[HISS] V_O near the amorphous-Al₂O₃/ZnO(11-20) interface, site in the amorphous Al₂O₃ film, 2.3 Å off interface 2, CN = 3 (Al) (remark: one site in one model; shallow levels aren't counted; a nearby site is lower; a lower state of another sort isn't counted; a lower structure may be missing): equilibrium charge state with E_F = E_VBM of ZnO = 2 e, stable charge state at the CBM of ZnO = 0.00 e